First-principles data

[r2SCAN-D4//ωB97X-D3(BJ)] gaseous Sc(vinyl)3, name: trivinylscandium (remark: not checked against measurements): vertical ionisation energy (VIE) = 8.44 eV, adiabatic ionization energy (rearranged cation) = 5.10 eV, AEA (anion rearranges) = 0.26 eV, anion vertical detachment energy (after anion rearrangement) = 0.88 eV
[r2SCAN with half a core hole] In-Ga-Zn oxide (amorphous, 3:2:1 metal atomic ratio), O atom (neighbours Ga at 1.85 Å (which has 4 O), In at 2.16 Å (6 O), Ga at 2.19 Å (5 O), In at 2.42 Å (6 O)), undefected host, quenched structure no. 6, broadening width 1 eV, energies corrected to reproduce the experimental peak in ZnO (remark: such values missed their lab check; a learned potential made the glass): leading-edge position of the O K-edge XAS at σ_abs = 0.25 Mb = 531.95 eV, O K-edge XAS centroid (528–548 eV) = 538.66 eV, O K-edge XANES peak energy (peak 1 of 2) = 533.8 eV, O K-edge photoabsorption peak location (no. 2 of 2) = 539.2 eV